Calculations on a Ga atom (neighbours O at 1.89, 1.90, 1.93 and 1.94 Å; H at 1.76 Å; nearest metal Zn at 2.81 Å; 1.76 Å from the defect) at interstitial H (charge -1; as H on metal; nearest metals Ga at 1.8 Å, In at 2.0 Å, Ga at 2.9 Å, In at 2.9 Å and In at 3.0 Å) in amorphous InGaZnO4 with LAK on r2SCAN geometries (remark: such values missed their lab check; a learned potential made the glass; usually not the lowest form at this charge) yield a quadrupole coupling C_Q of ⁷¹Ga of 17.9 MHz and a field-gradient asymmetry η of 0.53.